Q: What does BLYP give for orthorhombic NiPtCo₄Fe₄ [#38]?
A: The magnetic moment is 1.76 μB/atom.

Q: What does GGA-PBEsol give for SnGe3Se8 [C2]?
A: The shear modulus (Hill average) is 9.81 GPa, the Young's modulus (Hill average) is 24.59 GPa and the Poisson's ratio (Hill average) is 0.253.

Q: What does HSE give for the (110) surface of Sc3VRu4 [P4/mmm] (10.9 Å film)?
A: The density of states within about 0.2 eV of the Fermi level is 0.362 states/eV per atom.

Q: What does HSE give for rhombohedral Zr₂Mg₃ [#166]?
A: The formation energy is 0.03 eV/atom.

Task: estimate the HSE12s result for Ag substituting for Cu in Cu2InGaS4 [I-42m] (1 in 8).
Answer: calculated widest gap near the Fermi level 1.634 eV and calculated gap between filled and empty levels 1.634 eV

Q: What does GGA-PBEsol give for ScIn2AlN4 [I-4]?
A: The elastic Debye temperature is 458.1 K.

Q: What does GGA-PBEsol give for In4GeSb2Se [Fmm2]?
A: The volume is 32.0 Å³/atom.

Task: estimate the PET-MAD-S 1.6 (machine-learned potential) result for MgSc5Ir4 [P4/mmm].
Answer: formation energy -0.93 eV/atom

Task: estimate the HISS result for Mo-site vanadium in monoclinic MoNbGe₄ [#12] (1 in 6).
Answer: density of states within about 0.4 eV of the Fermi level 0.238 states/eV per atom

Q: What does vdW-DF2 give for the (110) facet of tetragonal Al₂NiPtCo₂ [#99] (7.9 Å film)?
A: The magnetic moment is 0.27 μB/atom.

Q: What does r²SCAN give for a neutral Te vacancy (site 1 of 2) in BaSn5Te6 [C2/m] (36-atom cell)?
A: The mean outward shift of the defect site's first shell of neighbours is -0.318 Å and the largest shift of a host atom is 0.929 Å.

Q: What does HSE give for triclinic Ge₄Se₇O [#1]?
A: The density is 4.348 g/cm³, the mean distance to the nearest neighbour is 2.203 Å, the lattice constant a is 6.152 Å, the lattice constant b is 6.194 Å, the lattice constant c is 8.636 Å and the mean distance from O to its 2 nearest neighbours is 1.775 Å.

Task: estimate the DFT-LDA result for O-site Br in tetragonal Zn₂SiO₄ (zinc orthosilicate) [#122] (1 in 16).
Answer: calculated widest gap near the Fermi level 2.270 eV and calculated gap between filled and empty levels 0.000 eV
In the lab, undoped Zn2SiO4 (willemite, R-3) shows a band gap of 5.4 eV.

Task: estimate the BLYP result for the (100) surface of Sr2Zr2Sb2OF2 [I4/mmm] (6.5 Å film).
Answer: work function 2.03 eV

Q: What does SOGGA give for the (110) facet of tetragonal GaAgSc₂ [#123] (4.7 Å film)?
A: The work function is 3.79 eV.

Q: What does evGW@r2SCAN give for monoclinic AlLiSiGeO₆ [#3]?
A: The calculated band gap is 8.60 eV.

Q: What does GAM give for orthorhombic SnCa₂S₂O₂ [#55]?
A: The electron effective mass is 0.38 m_e.

Task: estimate the HSE06+D3(BJ) result for a two-dimensional (2D) nanosheet of monoclinic SnTiHfS₆ [#8] (1 layer).
Answer: ionization potential 7.05 eV

Q: What does MACE-MPA-0 (machine-learned potential) give for tetragonal In₃PtSc₄ [#123] (remark: without LO-TO splitting)?
A: The highest zone-center phonon is 210 cm-1.

Q: What does RS-DDH give for Pt substituting for Li (next to 1 As, 3 Li and 2 Sb) in Cs2Li4AsSb [Pmm2] (1 in 16)?
A: The largest spin moment on one atom is 0.228 μB.

Q: What does optPBE-vdW give for the (0001) facet of rhombohedral AlZn₈Pt₆ [#148] (10.3 Å film) (remark: doubtful: it includes the strain energy of another functional's geometry)?
A: The surface energy is 1.16 J/m2.

Q: What does PET-OMAD-S (machine-learned potential) give for cubic AlCuIrTi [#216]?
A: The shear modulus (Hill average) is 46.58 GPa, the Young's modulus (Hill average) is 128.6 GPa, the elastic constant C11 is 198.2 GPa, the elastic constant C12 is 169.0 GPa, the elastic constant C44 is 95.98 GPa and the Poisson's ratio (Hill average) is 0.380.

Q: What does optB86b-vdW give for tetragonal Zn₇PdCa₂ [#115] (remark: doubtful)?
A: The density of states within about 0.4 eV of the Fermi level is 0.405 states/eV per atom.

Task: estimate the AM05 result for N-site As (site 1 of 3) in orthorhombic TiMg₂SiN₄ [#31] (1 in 16) (remark: doubtful: it includes the strain energy of another functional's geometry).
Answer: substitution energy 4.26 eV